DFT results

PBEsol gives the (110) surface of CsKAgSb in Ama2 (10.2 Å film) a surface energy per unit area of 0.39 J/m^2.